Calculated properties

Q: What does DFT (LDA) give for CoSiV (space group #189) (constrained to the TiCoSi lattice)?
A: The net moment is 0.19 μB/atom.

Q: What does DFT (LDA) give for Ni2CuSn (space group F-43m) (at 2 GPa)?
A: The density of states within about 0.2 eV of the Fermi level is 0.564 states/eV per atom and the mean Fermi velocity is 6.092 10⁵ m/s.